* F₁₂P₂Ra (space group P-1): r2SCAN+rVV10 volume per atom 13.2 Å³/atom